Simulation summary

## ordered PbZr0.5Ti0.5O3 (Pmm2, orthorhombic), point defect P_O (next to 2 Zr), doped with 16.7% phosphorus
PBE results
average of the 2 shortest interatomic distances from the doping site: 2.808 angstrom
relative change in volume per atom: 18.81 %